Computed values

| Compound | Symmetry | Theory | Remark | Bulk over shear modulus | Longitudinal sound speed [km/s] | Transverse sound speed [km/s] | Mean sound speed [km/s] | Debye temperature [K] | Minimum lattice thermal conductivity [W/(m K)] |
|---|---|---|---|---|---|---|---|---|---|
| BaSr2Al6 | P6/mmm | r²SCAN | metallic, and in good metals electrons carry most of the heat | 1.43 | 5.19 | 3.12 | 3.45 | 333 | 0.67 |
| CaRh4O8 | R-3m | r²SCAN | metallic, and in good metals electrons carry most of the heat | 1.74 | 5.43 | 3.10 | 3.44 | 434 | 1.2 |
| Ti3PdPt2ZnIn2 | Amm2 | r²SCAN | metallic, and in good metals electrons carry most of the heat | 2.41 | 4.70 | 2.43 | 2.72 | 317 | 0.82 |
| Sr2Ca7 | P-31m | r²SCAN | metallic, and in good metals electrons carry most of the heat | 2.03 | 3.81 | 2.08 | 2.32 | 193 | 0.35 |
| CuTi5S10 | P-1 | r²SCAN | metallic, and in good metals electrons carry most of the heat | 1.66 | 5.39 | 3.12 | 3.46 | 390 | 0.93 |
| GdCrB4 | Pbam | r²SCAN | metallic, and in good metals electrons carry most of the heat | 0.96 | 8.24 | 5.44 | 5.95 | 822 | 2.3 |
| CaPd3Bi2 | C2/m | r²SCAN | metallic, and in good metals electrons carry most of the heat | 5.76 | 3.05 | 1.15 | 1.30 | 138 | 0.38 |
| V2CrIr2CuAl2 | P-4m2 | r²SCAN | metallic, and in good metals electrons carry most of the heat | 1.95 | 5.71 | 3.15 | 3.51 | 441 | 1.2 |
| VPd3Pt4 | C2/m | r²SCAN | metallic, and in good metals electrons carry most of the heat | 2.62 | 4.62 | 2.32 | 2.61 | 316 | 0.86 |
| Hf4ZrN4 | I4/m | r²SCAN | metallic, and in good metals electrons carry most of the heat | 1.86 | 5.78 | 3.23 | 3.60 | 455 | 1.2 |
| BiTiSbO6 | P312 | r²SCAN | - | 2.24 | 5.96 | 3.15 | 3.52 | 445 | 1.2 |
| Zn2Sn2Sb3As | C2 | r²SCAN+rVV10 | - | 1.85 | 4.01 | 2.25 | 2.50 | 241 | 0.50 |